{"compound": "CrF6In2", "space_group": "P-1", "method": "DFT-HSE06", "calculated E_gap [eV]": 2.51}
{"compound": "Al4Ge4KNa3O16", "space_group": "P21", "method": "DFT-r2SCAN", "calculated E_gap [eV]": 4.62}